Compound  Symmetry  System  Method  Remark  Result
amorphous Mo65O35 (a-Mo65O35)  -  formed by rapid cooling of the melt  PBEsol  a learned potential made the glass  D(EF) 0.55 states/(eV atom)
amorphous Ir80Si20 (a-Ir80Si20)  -  formed by rapid cooling of the melt  r2SCAN on PBEsol geometries  a learned potential made the glass  D(EF) 0.77 states/(eV atom)
amorphous Mo65Al35 (a-Mo65Al35)  -  formed by rapid cooling of the melt  LDA on PBEsol geometries  a learned potential made the glass  D(EF) 0.65 states/(eV atom)
cubic tantalum nitride (TaN)  Fm-3m  O randomly substituted for N, 12.0 defects per 100 lattice sites, i.e. 24% of the N sublattice  r2SCAN on PBEsol geometries  the perfect host distorts too; the lattice partly rebuilt itself on relaxing; a cell changed shape, which a film might not allow  electronic density of states at the Fermi energy, N(EF) 0.25 states/(eV atom)
amorphous Al3Ta  -  melt-quenched  LDA on PBEsol geometries  a learned potential made the glass  D(EF) 0.46 states/(eV atom); energy above the I4/mmm crystal 0.283 eV/atom
trigonal ditantalum nitride (Ta2N)  P-3m1  C randomly substituted for N, 6.1 defects per 100 lattice sites, i.e. 18% of the N sublattice  r2SCAN on PBEsol geometries  -  electronic density of states at the Fermi energy, N(EF) 0.38 states/(eV atom)
TiN  Fm-3m  free-standing 0.45 nm thick (110) film, 3 atomic layers  RPBE on rescaled r2SCAN geometries  -  electronic density of states at the Fermi energy, N(EF) 0.557 states/(eV atom)
Al3Nb  I4/mmm  randomly placed interstitial O atoms, D022 structure, 6.2 per 100 lattice sites  LDA on PBEsol geometries  -  electronic density of states at the Fermi energy, N(EF) 0.11 states/(eV atom)
cubic copper (Cu)  Fm-3m  substrate-free layer, 0.41 nm thick, parallel to the (111) plane, 2 monolayers  RPBE on rescaled r2SCAN geometries  -  electronic density of states at the Fermi energy, N(EF) 0.337 states/(eV atom)
Mo3Al  Pm-3n  randomly placed Mo atoms on Al sites, 6.2 per 100 lattice sites, or 25% of the Al sites  PBEsol  -  electronic density of states at the Fermi energy, N(EF) 0.55 states/(eV atom)
Mo  Im-3m  randomly placed interstitial C atoms, 3.0 per 100 lattice sites  r2SCAN on PBEsol geometries  -  electronic density of states at the Fermi energy, N(EF) 0.58 states/(eV atom)
cubic silver (Ag)  Fm-3m  substrate-free layer, 1.9 nm thick, parallel to the (111) plane, 8 monolayers  PBEsol + non-self-consistent spin-orbit coupling on rescaled r2SCAN geometries  -  electronic density of states at the Fermi energy, N(EF) 0.285 states/(eV atom)